Simulation summary

formula  system  method  remark  result
ZnF$_{2}$ (110)  top Zn atom (originally bonded to 5 F) carrying 1 Me2amd (the surface has 1 F fewer; Me2amd = N,N'-dimethylacetamidinate), simulation cell with a 1.65 nm² cross-section parallel to the surface  r2SCAN+rVV10  -  atomic charge of Zn from Bader analysis 1.44 e; overall QTAIM (Bader) charge of the ligands -0.46 e; outward displacement of the Zn atom 0.19 Å; minimum bond length of the Zn atom to the surface 2.06 Å; number of unbroken bonds between the Zn atom and the surface 5
hydroxylated monoclinic ZrO2(-111), with 4.5 bridging OH per nm²  reaction O-H* + Hf(NMe2)4 → O-Hf(NMe2)3* + HNMe2 (Hf(NMe2)4 = tetrakis(dimethylamido)hafnium) at a full inhibitor layer of butylphosphonic acid (bound by BuPO3H2 + OH* → PC4H10O3* + H2O; 4.5 per nm²), less one molecule per cell,, 1.33 nm² cell  optB88-vdW//r2SCAN+rVV10  not checked against measurements; a higher saddle may lie on the way; an unconfirmed saddle; the reference layer relaxed to a lower form  transition-state energy referenced to the reactants at infinite separation 0.52 eV; E$_{a}$ from the adsorbed state 1.67 eV; change in transition-state energy on inhibition, inhibited minus uninhibited, most favourable site on each surface 2.73 eV
C$_{2}$H$_{2}$ surface species on a NbSi$_{2}$(10$\bar{1}$2) slab with silicon termination  -  rev-vdW-DF2  -  shortest interfacial C–Si bond, adsorbate C to surface Si 1.87 Å; shortest interfacial C–Nb bond, adsorbate C to surface Nb 2.37 Å; r(C–H) within the adsorbate 1.10 Å; C–C bond length in the adsorbate 1.42 Å
a-SiO$_{2}$ surface at a coverage of 4.1 OH/nm²  band of the bend of OH bonded to Si (one mode per cell) at the reacting site after the step O-H* + SiPh(OMe)3 → O-SiPh(OMe)2* + MeOH, cell covering 1.5 square nanometres  r2SCAN+rVV10  not checked against measurements; one small patch, and a learned potential made the glass; the product may have lower forms  IR intensity per cell with the field normal to the surface 21 km/mol
an N dangling bond (backed by two Si) near the interface of Si3N4 on the polar faces of Al0.25Ga0.75N  3.4 Å into the amorphous Si3N4 from interface 2, the N face, (000-1), of Al0.25Ga0.75N against Si3N4  r2SCAN meta-GGA  one site in one model; shallow levels aren't counted  q(E$_{F}$ = E$_{VBM}$), Al$_{0.25}$Ga$_{0.75}$N 0.00 e; favored charge state under n-type-limit conditions, E$_{F}$ = E$_{C}$ of Al$_{0.25}$Ga$_{0.75}$N -1 e
reaction HiPr-amd* → iPr-amd* + H* on Si-terminated CoSi2(111)  HiPr-amd: N,N'-diisopropylacetamidine, iPr-amd: N,N'-diisopropylacetamidinate  RPBE//rev-vdW-DF2  the barrier may be too low, as DFT didn't follow the whole path  E$_{a}$ from the adsorbed reactant 1.02 eV; apparent activation energy relative to the gas-phase reactant 0.95 eV
the bcc Mo(110) / 7.5 C atoms per nm² / CsCl-type NiAl(110) junction  listed from the bottom up, matched at 9:6 surface cells, strained by up to 2.5%, each crystal's close-packed rows turned from the last one's by 16°  r2SCAN meta-GGA  this method missed its lab check; an idealized interface  work of separation at the weakest cut 3.29 J/m2
Ta(CH$_{3}$O)* + H* → Ta* + CH$_{3}$OH* on an Al-terminated Al$_{3}$Ta(110) slab  -  harmonic transition-state theory on r2SCAN+rVV10//rev-vdW-DF2  the same calculation in rev-vdW-DF2 missed its lab check on barriers; only an estimate, as no saddle converged  log10 k$_{fwd}$ (s⁻¹ per site, unit coverages) at 200 °C -11.2; log10 k$_{fwd}$ (s⁻¹ per site, unit coverages) at 300 °C -7.1; log10 k$_{fwd}$ (s⁻¹ per site, unit coverages) at 400 °C -4.2; log10 of the backward rate constant in site⁻¹ s⁻¹ at 300 °C and unit coverages 8.3
Σ29 (730)[001] symmetrical tilt grain boundary in face-centered cubic iridium  -  DFT (PBEsol)  the same calculation in r2SCAN missed its lab check  GB energy 2.028 J/m2
freestanding HfO$_{2}$ membrane with (011) faces and 3 cation layers, derived from the polar oIII polymorph (Pca2_1)  without surface passivation, polar axis along [001], surfaces designated by the film's polarization as cut  LDA on r2SCAN+rVV10 geometries  not checked against measurements  energy of the uncleaved crystal above the bulk monoclinic phase (space group P21/c) 48.6 meV per cation
Ta$_{2}$O$_{5}$ (amorphous)  reaction Ta-O + NH3 → Ta-NH2 + H-O of one molecule with one Ta-O bond, attack at the Ta of one TaO6 unit, 2.02 Å bond taken as typical, leaving O shared by 2 Ta with a bridging angle of 167°  transition-state theory on r2SCAN+rVV10  not checked against measurements; a learned potential made the glass; other bonds change too; includes the molecule's move from another atom, where it may react more easily; rough, as the saddle's unstable mode wasn't resolved; the attacked bond doesn't fully break; a higher saddle may lie on the way; no tunnelling or back reaction  log₁₀(k$_{0}$/s⁻¹) at 25 °C, with the zero-point term absorbed into the prefactor k$_{0}$ 13.9; log₁₀(k$_{0}$/s⁻¹) at 400 °C, with the zero-point term absorbed into the prefactor k$_{0}$ 13.2; log₁₀(k$_{0}$/s⁻¹) at 900 °C, with the zero-point term absorbed into the prefactor k$_{0}$ 13.0
reduced-density amorphous InGaZnO$_{4}$ (ρ = 5.24 g cm⁻³)  Zn atom (bonded to 3 O; to 4 O without the defect; 2.18 Å from the defect) at an O vacancy (charge 0; the missing O was bonded to 2 Ga and 1 Zn; nearest metals Ga at 1.4 Å, Ga at 1.6 Å, Zn at 2.2 Å, Ga at 3.3 Å and In at 3.3 Å)  HSE06 on r2SCAN geometries  such values missed their lab check; a learned potential made the glass  ⁶⁷Zn quadrupole coupling constant (C_Q) 46.4 MHz